Task: estimate the r2SCAN meta-GGA result for host Al-O bond close to the interface of an amorphous Al₂O₃ film on amorphous InGaZnO₄ (0.3 Å into the amorphous InGaZnO4 from interface 1, total charge 0, reaction: among the atoms of Al-O + H2, a step that breaks In-O, Zn-O, Zn-O and H-H and forms Zn-O, Zn-H, Zn-O and O-H) (remark: one path at one site in one model; not checked against measurements).
Answer: reaction energy (final less initial state) 0.88 eV

Task: estimate the rev-vdW-DF2 result for CO* on the N-terminated ε-TaN(101̄1) surface.
Answer: shortest bond from adsorbate C to surface Ta 2.05 Å, shortest bond from adsorbate O to surface Ta 2.15 Å and C-O bond length within the adsorbate 1.35 Å

Task: estimate the RPBE result for the Σ31 (7-32)[11-2] symmetric tilt grain boundary in CsCl-type RuAl (remark: not checked against measurements).
Answer: work of separation 3.20 J/m²

Q: What does HISS give for a-InGaZnO (In:Ga:Zn = 1:2:1) with one O atom replaced by N (parent site O, CN = 3: Ga 1.86 Å, In 2.06 Å, In 2.16 Å, Fermi level: CBM, references: ½N₂, ½O₂) (remark: a learned potential made the glass; not checked against measurements, and a related check on crystals missed; a single hole may be bound too weakly; one site in one model; may include the glass's own relaxation)?
A: The formation energy (charge 0) is 4.74 eV.

Task: estimate the r2SCAN meta-GGA result for an O atom (bonded to 1 Ga and 2 Zn; 2.54 Å from the defect) at an O vacancy (charge 0; the missing O was bonded to 2 Ga and 1 Zn; nearest metals Ga at 1.4 Å, Ga at 1.6 Å, Zn at 2.2 Å, Ga at 3.3 Å and In at 3.3 Å) in amorphous InGaZnO4 of low density (5.24 g/cm³) (remark: such values missed their lab check; a learned potential made the glass).
Answer: quadrupole coupling C_Q of ¹⁷O 4.54 MHz and field-gradient asymmetry η 0.51

Q: What does r2SCAN meta-GGA give for V_OH defect (one H inside an O vacancy) in a-In-Ga-Zn-O with In:Ga:Zn = 1:1:4 (q = +1, H–Ga = 1.65 Å, H–Zn = 1.81 Å, nearest O at 2.81 Å from H) (remark: a learned potential made the glass; this method's wavenumbers just missed their lab check)?
A: The highest harmonic wavenumber of H is 1584 cm-1 and the Bader charge of H is -0.45 e.

Task: estimate the ωB97M-V//ωB97X-D3(BJ) result for gaseous Te(OSiMe3) (name: (trimethylsiloxo)tellurium) (remark: not checked against measurements).
Answer: adiabatic ionization energy 7.93 eV

Task: estimate the transition-state theory on rev-vdW-DF2//r2SCAN+rVV10 result for butanal adsorbed on amorphous WO3 with 4.1 OH per nm² (a model of tungsten's native oxide) (1.46 nm² cell, gas at 10 Pa) (remark: not checked against measurements; one patch of a glass that a learned potential made).
Answer: log10 of the equilibrium fractional coverage by the intact molecule, ignoring reactions (250 °C) -4.5

Task: estimate the ωB97X-D3(BJ) result for gaseous Ge(tBu)Cl3 (name: (tert-butyl)trichlorogermane).
Answer: Hirshfeld charge on the Ge atom 0.41 e, Hirshfeld charge on the tert-butyl ligand 0.02 e and Hirshfeld charge on each Cl atom -0.14 e

Q: What does r2SCAN meta-GGA give for the Σ77 (645)[11-2] symmetric tilt grain boundary in CsCl-type NiAl (remark: not checked against measurements; a lower structure may exist)?
A: The grain boundary energy is 1.126 J/m² and the excess volume per area is 0.34 Å.

Task: estimate the ωB97M(2) with measured sublimation enthalpies result for the reaction Rh(C2H4)2(acac)(g) + 8 N2O(g) → Rh(s) + 2 C2H4(g) + 5 CO2(g) + 7/2 H2(g) + 8 N2(g) (acac: acetylacetonate) (remark: the same calculation in ωB97M-V missed its lab check).
Answer: reaction enthalpy at 298 K -23.25 eV

Q: What does PBE0-D3(BJ)/SMD//B3LYP-D4 give for the aqueous cleavage of the Al-O bond of [Al(OH)3-OSi(OH)3]⁻ (a cluster model of a silicate of Al) by OH⁻ (3 further explicit waters, etchant at 1 mol/L, hydrolysis) (remark: this method missed its lab check; the change with temperature is unreliable; continuum solvation is poor at so high a charge; the metal has fewer neighbors than in many solids, so may react far more easily than its film; the metal may hold too few waters; ωB97M-V's barriers on metals are below measured ones; forms with a further bridge, which can be much lower, were left out)?
A: The log10 of the Eyring rate per bond in s⁻¹ (80 °C, 1 mol/L of etchant) is 4.7.